First-principles data

According to GGA-PBEsol, randomly placed Ar atoms on Co sites in CoSi2 (Fm-3m) (5.8 per 100 lattice sites, or 17% of the Co sites) (remark: the lattice partly rebuilt itself on relaxing; a cell changed shape, which a film might not allow) has an rms displacement u_rms of atoms from their lattice sites of 0.71 Å and a largest eigenvalue of the strain tensor relative to the volume-matched perfect crystal, in any cell, accurate to within 2 points of 9.4 %.
According to GGA-PBEsol, randomly distributed Ti_Al substitutional defects in RhAl (rhodium aluminide) (#221) (6% of Al sites, equivalent to 2.8 per 100 total lattice sites) has an rms displacement u_rms of atoms from their lattice sites of 0.01 Å and a largest eigenvalue of the strain tensor relative to the volume-matched perfect crystal, in any cell, accurate to within 2 points of 0.1 %.
At the GGA-PBEsol level, randomly distributed Pd_Cu substitutional defects in CuAl₂ (copper dialuminide) (#140) (9% of Cu sites, equivalent to 2.9 per 100 total lattice sites) shows an rms displacement u_rms of atoms from their lattice sites of 0.03 Å and a largest eigenvalue of the strain tensor relative to the volume-matched perfect crystal, in any cell, accurate to within 2 points of 0.7 %.
According to GGA-PBEsol, randomly distributed Sb_Mo substitutional defects in Mo (molybdenum) (#229) (N_defects/N_sites = 3.0/100) has an rms displacement u_rms of atoms from their lattice sites of 0.04 Å and a largest eigenvalue of the strain tensor relative to the volume-matched perfect crystal, in any cell, accurate to within 2 points of 0.1 %.